First-principles data

AuK2P (Cmcm, No. 63) | r²SCAN+rVV10 | rms vibrational amplitude of K in the a direction at 298 K: 0.168 Å | rms vibrational amplitude of K in the b direction at 298 K: 0.147 Å | r.m.s. amplitude of thermal vibration of K along the c-axis at T = 298 K: 0.173 Å | rms vibrational amplitude of Au in the a direction at 298 K: 0.162 Å | rms vibrational amplitude of Au in the b direction at 298 K: 0.120 Å | r.m.s. amplitude of thermal vibration of Au along the c-axis at T = 298 K: 0.125 Å
Sr2Li3C6O6N6F (P6_3/m, No. 176) | r2SCAN | r.m.s. amplitude of thermal vibration of O along the c-axis at T = 298 K: 0.122 Å | rms displacement of O perpendicular to c at 298 K: 0.093 Å | r.m.s. amplitude of thermal vibration of N along the c-axis at T = 298 K: 0.114 Å | rms displacement of N perpendicular to c at 298 K: 0.081 Å | r.m.s. amplitude of thermal vibration of F along the c-axis at T = 298 K: 0.105 Å | rms displacement of F perpendicular to c at 298 K: 0.094 Å
Mn3Co2O8 (Pmn2_1, No. 31) | r²SCAN+U | rms vibrational amplitude of Co in the a direction at 298 K: 0.066 Å | rms vibrational amplitude of Co in the b direction at 298 K: 0.070 Å | r.m.s. amplitude of thermal vibration of Co along the c-axis at T = 298 K: 0.069 Å | rms vibrational amplitude of Mn in the a direction at 298 K: 0.052 Å | rms vibrational amplitude of Mn in the b direction at 298 K: 0.053 Å | r.m.s. amplitude of thermal vibration of Mn along the c-axis at T = 298 K: 0.065 Å
Al8Mo3 (C2/m, No. 12) | r2SCAN | rms vibrational amplitude of Mo in the a direction at 298 K: 0.052 Å | rms vibrational amplitude of Mo in the b direction at 298 K: 0.051 Å | r.m.s. amplitude of thermal vibration of Mo along the c-axis at T = 298 K: 0.052 Å | rms vibrational amplitude of Al in the a direction at 298 K: 0.072 Å | rms vibrational amplitude of Al in the b direction at 298 K: 0.069 Å | r.m.s. amplitude of thermal vibration of Al along the c-axis at T = 298 K: 0.069 Å
CrNbS5 (P21/m) | r²SCAN+rVV10 | rms vibrational amplitude of Cr in the a direction at 298 K: 0.090 Å | rms vibrational amplitude of Cr in the b direction at 298 K: 0.086 Å | r.m.s. amplitude of thermal vibration of Cr along the c-axis at T = 298 K: 0.087 Å | rms vibrational amplitude of Nb in the a direction at 298 K: 0.078 Å | rms vibrational amplitude of Nb in the b direction at 298 K: 0.066 Å | r.m.s. amplitude of thermal vibration of Nb along the c-axis at T = 298 K: 0.078 Å
SrFe3(P2O7)2 (P21/c) | r²SCAN+U | rms vibrational amplitude of Sr in the a direction at 298 K: 0.081 Å | rms vibrational amplitude of Sr in the b direction at 298 K: 0.104 Å | r.m.s. amplitude of thermal vibration of Sr along the c-axis at T = 298 K: 0.086 Å | rms vibrational amplitude of Fe in the a direction at 298 K: 0.077 Å | rms vibrational amplitude of Fe in the b direction at 298 K: 0.078 Å | r.m.s. amplitude of thermal vibration of Fe along the c-axis at T = 298 K: 0.078 Å
SnGeO3 (C2/c, No. 15) | r2SCAN | rms vibrational amplitude of O in the a direction at 298 K: 0.117 Å | rms vibrational amplitude of O in the b direction at 298 K: 0.120 Å | r.m.s. amplitude of thermal vibration of O along the c-axis at T = 298 K: 0.103 Å
PtRh2YB (P4/mmm, No. 123) | r2SCAN | r.m.s. amplitude of thermal vibration of Y along the c-axis at T = 298 K: 0.076 Å | rms displacement of Y perpendicular to c at 298 K: 0.071 Å | r.m.s. amplitude of thermal vibration of Rh along the c-axis at T = 298 K: 0.079 Å | rms displacement of Rh perpendicular to c at 298 K: 0.068 Å | r.m.s. amplitude of thermal vibration of Pt along the c-axis at T = 298 K: 0.059 Å | rms displacement of Pt perpendicular to c at 298 K: 0.083 Å
CaVB2O6 (P-1, No. 2) | r²SCAN+U | rms vibrational amplitude of Ca in the a direction at 298 K: 0.087 Å | rms vibrational amplitude of Ca in the b direction at 298 K: 0.090 Å | r.m.s. amplitude of thermal vibration of Ca along the c-axis at T = 298 K: 0.085 Å | rms vibrational amplitude of V in the a direction at 298 K: 0.061 Å | rms vibrational amplitude of V in the b direction at 298 K: 0.061 Å | r.m.s. amplitude of thermal vibration of V along the c-axis at T = 298 K: 0.073 Å
MgVO3 (Cmcm) | r²SCAN+U | rms vibrational amplitude of O in the a direction at 298 K: 0.104 Å | rms vibrational amplitude of O in the b direction at 298 K: 0.098 Å | r.m.s. amplitude of thermal vibration of O along the c-axis at T = 298 K: 0.103 Å
Fe3O10P2 (P2_1/c, No. 14) | r²SCAN+U | rms vibrational amplitude of O in the a direction at 298 K: 0.102 Å | rms vibrational amplitude of O in the b direction at 298 K: 0.091 Å | r.m.s. amplitude of thermal vibration of O along the c-axis at T = 298 K: 0.099 Å
LiZnPO4·H2O (Pna21) | r2SCAN | rms vibrational amplitude of O in the a direction at 298 K: 0.133 Å | rms vibrational amplitude of O in the b direction at 298 K: 0.133 Å | r.m.s. amplitude of thermal vibration of O along the c-axis at T = 298 K: 0.147 Å
BaS2C2N2 (C2/c, No. 15) | r2SCAN | rms vibrational amplitude of N in the a direction at 298 K: 0.196 Å | rms vibrational amplitude of N in the b direction at 298 K: 0.152 Å | r.m.s. amplitude of thermal vibration of N along the c-axis at T = 298 K: 0.155 Å | rms vibrational amplitude of S in the a direction at 298 K: 0.162 Å | rms vibrational amplitude of S in the b direction at 298 K: 0.179 Å | r.m.s. amplitude of thermal vibration of S along the c-axis at T = 298 K: 0.311 Å
LaScTe3 (Pnma) | r²SCAN+rVV10 | rms vibrational amplitude of Te in the a direction at 298 K: 0.104 Å | rms vibrational amplitude of Te in the b direction at 298 K: 0.108 Å | r.m.s. amplitude of thermal vibration of Te along the c-axis at T = 298 K: 0.114 Å
AlBaF6 (R-3m, No. 166) | r2SCAN | r.m.s. amplitude of thermal vibration of Ba along the c-axis at T = 298 K: 0.102 Å | rms displacement of Ba perpendicular to c at 298 K: 0.116 Å | r.m.s. amplitude of thermal vibration of Al along the c-axis at T = 298 K: 0.091 Å | rms displacement of Al perpendicular to c at 298 K: 0.107 Å | r.m.s. amplitude of thermal vibration of F along the c-axis at T = 298 K: 0.130 Å | rms displacement of F perpendicular to c at 298 K: 0.150 Å
Y3LiNa2Se6 (C2/m, No. 12) | r²SCAN+rVV10 | rms vibrational amplitude of Na in the a direction at 298 K: 0.133 Å | rms vibrational amplitude of Na in the b direction at 298 K: 0.133 Å | r.m.s. amplitude of thermal vibration of Na along the c-axis at T = 298 K: 0.121 Å | rms vibrational amplitude of Li in the a direction at 298 K: 0.246 Å | rms vibrational amplitude of Li in the b direction at 298 K: 0.244 Å | r.m.s. amplitude of thermal vibration of Li along the c-axis at T = 298 K: 0.236 Å
kesterite SnZnCuAgSe4 | r²SCAN+rVV10 | r.m.s. amplitude of thermal vibration of Sn along the c-axis at T = 298 K: 0.107 Å | rms displacement of Sn perpendicular to c at 298 K: 0.106 Å | r.m.s. amplitude of thermal vibration of Se along the c-axis at T = 298 K: 0.118 Å | rms displacement of Se perpendicular to c at 298 K: 0.115 Å
C2H10Li2N2O8S2 (C2/c, No. 15) | r²SCAN+rVV10 | rms vibrational amplitude of Li in the a direction at 298 K: 0.124 Å | rms vibrational amplitude of Li in the b direction at 298 K: 0.126 Å | r.m.s. amplitude of thermal vibration of Li along the c-axis at T = 298 K: 0.125 Å | rms vibrational amplitude of C in the a direction at 298 K: 0.125 Å | rms vibrational amplitude of C in the b direction at 298 K: 0.152 Å | r.m.s. amplitude of thermal vibration of C along the c-axis at T = 298 K: 0.110 Å
AgAlTeS (Cc) | r²SCAN+rVV10 | rms vibrational amplitude of Te in the a direction at 298 K: 0.115 Å | rms vibrational amplitude of Te in the b direction at 298 K: 0.115 Å | r.m.s. amplitude of thermal vibration of Te along the c-axis at T = 298 K: 0.132 Å | rms vibrational amplitude of S in the a direction at 298 K: 0.118 Å | rms vibrational amplitude of S in the b direction at 298 K: 0.117 Å | r.m.s. amplitude of thermal vibration of S along the c-axis at T = 298 K: 0.106 Å
AlLa3O6 (Cmc2_1, No. 36) | r2SCAN | rms vibrational amplitude of O in the a direction at 298 K: 0.094 Å | rms vibrational amplitude of O in the b direction at 298 K: 0.088 Å | r.m.s. amplitude of thermal vibration of O along the c-axis at T = 298 K: 0.084 Å
RhFeSr3O6 (R-3c, No. 167) | r²SCAN+U | r.m.s. amplitude of thermal vibration of Sr along the c-axis at T = 298 K: 0.077 Å | rms displacement of Sr perpendicular to c at 298 K: 0.072 Å | r.m.s. amplitude of thermal vibration of Fe along the c-axis at T = 298 K: 0.065 Å | rms displacement of Fe perpendicular to c at 298 K: 0.068 Å | r.m.s. amplitude of thermal vibration of Rh along the c-axis at T = 298 K: 0.052 Å | rms displacement of Rh perpendicular to c at 298 K: 0.056 Å
GaNaSi2O6 (C2/c, No. 15) | r2SCAN | rms vibrational amplitude of Si in the a direction at 298 K: 0.058 Å | rms vibrational amplitude of Si in the b direction at 298 K: 0.063 Å | r.m.s. amplitude of thermal vibration of Si along the c-axis at T = 298 K: 0.059 Å | rms vibrational amplitude of O in the a direction at 298 K: 0.075 Å | rms vibrational amplitude of O in the b direction at 298 K: 0.080 Å | r.m.s. amplitude of thermal vibration of O along the c-axis at T = 298 K: 0.076 Å
AgZnCrF6 (P-31c) | r²SCAN+U | r.m.s. amplitude of thermal vibration of F along the c-axis at T = 298 K: 0.152 Å | rms displacement of F perpendicular to c at 298 K: 0.131 Å
GaO (P4_12_12, No. 92) | r2SCAN | r.m.s. amplitude of thermal vibration of Ga along the c-axis at T = 298 K: 0.071 Å | rms displacement of Ga perpendicular to c at 298 K: 0.086 Å | r.m.s. amplitude of thermal vibration of O along the c-axis at T = 298 K: 0.082 Å | rms displacement of O perpendicular to c at 298 K: 0.112 Å